DFT (LDA) predicts that In2GaPAs2 (space group Cm) has an atomic volume of 24.8 Å^3/atom.